First-principles data

Calculations on the gas-phase dissociative ionization e⁻ + Si(OMe)3(OEt) → Si(OMe)2(OEt)⁺ + OCH3 + 2 e⁻ with r²SCAN-D4//ωB97X-D3(BJ) (remark: not checked against measurements) yield a thermochemical threshold Eth(0 K) of 11.07 eV.

Calculations on the gas-phase dissociative electron attachment e⁻ + WH2F2 → WH2F + F⁻ with PBE0-D3(BJ)//ωB97X-D3(BJ) (remark: not checked against measurements; a ground state's spin is unsure) yield a thermochemical threshold Eth(0 K) of 2.46 eV.

Calculations on H⁻ formation from gaseous SiHClI2 by electron-induced ion-pair dissociation, leaving SiClI2⁺ with CCSD(T)//ωB97X-D3(BJ) (remark: not checked against measurements) yield a thermochemical threshold Eth(0 K) of 10.30 eV.

With PBE0-D3(BJ)//ωB97X-D3(BJ), we obtain for the gas-phase dissociative ionization e⁻ + InMePh → InMe⁺ + Ph + 2 e⁻ (remark: not checked against measurements) a thermochemical threshold Eth(0 K) of 8.82 eV.

With r²SCAN-D4//ωB97X-D3(BJ), we obtain for the gas-phase ion-pair formation e⁻ + AlH2Ph → AlH2⁺ + Ph⁻ + e⁻ (remark: not checked against measurements) a thermochemical threshold Eth(0 K) of 10.09 eV.

Calculations on the gas-phase dissociative ionization e⁻ + InFCl2 → InCl2⁺ + F + 2 e⁻ with PBE0-D3(BJ)//ωB97X-D3(BJ) (remark: not checked against measurements) yield a thermochemical threshold Eth(0 K) of 12.44 eV.

Calculations on the gas-phase dissociative ionization e⁻ + ZnHF → ZnH⁺ + F + 2 e⁻ with B2GP-PLYP-D3(BJ)//ωB97X-D3(BJ) (remark: not checked against measurements) yield a thermochemical threshold Eth(0 K) of 13.33 eV.

With CCSD(T)//ωB97X-D3(BJ), we obtain for the gas-phase ion-pair formation e⁻ + GaMe2Et → GaMe2⁺ + C2H5⁻ + e⁻ (remark: not checked against measurements) a thermochemical threshold Eth(0 K) of 9.26 eV.

Calculations on the gas-phase dissociative ionization e⁻ + TaEtCl3 → TaCl3 + C2H5⁺ + 2 e⁻ with B2GP-PLYP-D3(BJ)//ωB97X-D3(BJ) (remark: not checked against measurements; a ground state's spin is unsure) yield a thermochemical threshold Eth(0 K) of 10.84 eV.

With B2GP-PLYP-D3(BJ)//ωB97X-D3(BJ), we obtain for the capture of a free electron by vapor-phase SnH2(C2H4) with dissociation to SnH2⁻ + C2H4 (remark: not checked against measurements) a thermochemical threshold Eth(0 K) of -0.54 eV.

Calculations on the gas-phase dissociative electron attachment e⁻ + TaEtCl4 → TaEtCl3⁻ + Cl with ωB97M-V//ωB97X-D3(BJ) (remark: not checked against measurements; a ground state's spin is unsure) yield a thermochemical threshold Eth(0 K) of 2.34 eV.

Calculations on dissociative electron ionisation of an isolated IrBr(CO)2 molecule giving neutral Ir(CO)2, Br⁺ and 2 outgoing electrons with ωB97M-V//ωB97X-D3(BJ) (remark: not checked against measurements; includes a large, rough spin-orbit shift) yield a thermochemical threshold Eth(0 K) of 14.88 eV.

With PBE0-D3(BJ)//ωB97X-D3(BJ), we obtain for the dissociative attachment of a free electron to CHF2O (gas phase, products CHF2⁻ and O) (parent molecule: difluoromethoxy radical) (remark: not checked against measurements) a thermochemical threshold Eth(0 K) of 3.78 eV.

With PBE0-D3(BJ)//ωB97X-D3(BJ), we obtain for the gas-phase dissociative ionization e⁻ + AlMe2(NEtMe) → AlMe(NEtMe) + CH3⁺ + 2 e⁻ (remark: not checked against measurements) a thermochemical threshold Eth(0 K) of 13.41 eV.

Calculations on the gas-phase dissociative ionization e⁻ + TMDSO → (CH3)2SiHOSiH(CH2)CH3⁺ (rearranged) + H + 2 e⁻ (parent molecule: 1,1,3,3-tetramethyldisiloxane) with CCSD(T)//ωB97X-D3(BJ) (remark: not checked against measurements) yield a thermochemical threshold Eth(0 K) of 9.90 eV.

With B2GP-PLYP-D3(BJ)//ωB97X-D3(BJ), we obtain for the capture of a free electron by vapor-phase H3PO4 with dissociation to PO(OH)2⁻ + OH (parent molecule: phosphoric acid) (remark: not checked against measurements) a thermochemical threshold Eth(0 K) of 2.76 eV.